Computed values

Task: estimate the DFT-r2SCAN result for La₂SbAs (I4₁/amd, no. 141).
Answer: volume 32.6 Å³ per atom

Q: What does DFT-r2SCAN give for MnTcSb₂O₆ (R3, no. 146)?
A: The volume is 16.3 Å³ per atom.

Q: What does DFT-PBE give for KNaMgTe2 (Pbcm)?
A: The volume is 35.3 Å³ per atom.

Q: What does DFT-r2SCAN give for KPbO(BO₃) (P2₁/m, no. 11)?
A: The volume is 14.6 Å³ per atom.

Q: What does r2SCAN+rVV10 give for CuTeI (P4₁22, no. 91)?
A: The volume is 29.2 Å³ per atom.

Q: What does DFT-PBE give for Cs₃Rb₂Au₅ intermetallic (C2/m, no. 12)?
A: The volume is 60.2 Å³ per atom.

Q: What does DFT-r2SCAN give for La₃Ru₄Cu₂Ga₉ intermetallic (Cmmm, no. 65)?
A: The volume is 17.7 Å³ per atom.

Q: What does r2SCAN+U give for K2VBr4 (Cmmm)?
A: The volume is 36.8 Å³ per atom.

Q: What does DFT-r2SCAN give for SrCdSn (P-62m)?
A: The volume is 29.2 Å³ per atom.

Task: estimate the DFT-r2SCAN result for Li₁₁Fe₂N₇ (lithium iron nitride) (P1, no. 1).
Answer: volume 9.4 Å³ per atom

Q: What does DFT-PBE give for BaLu₂ZnO₅ (barium lutetium zinc oxide) (Immm, no. 71) (non-spin-polarized)?
A: The volume is 13.8 Å³ per atom.

Task: estimate the DFT-r2SCAN result for CeGdRu₆C₂ (cerium gadolinium ruthenium carbide) (Fm3̄m, no. 225).
Answer: volume 14.3 Å³ per atom